Computed values

| Compound | Symmetry | Method | Calculated energy band gap [eV] |
|---|---|---|---|
| tetragonal Mg2Sc2Zr | I4/mmm, tetragonal | AM05 | 0.00 |
| trigonal PtAl3 | P-3m1, trigonal | M06-SX | 0.00 |
| LiAgCaPbBr6 | R3 | HSE06 hybrid DFT | 4.39 |
| orthorhombic GeSi2 | Imm2, orthorhombic | GLLB-SC | 0.94 |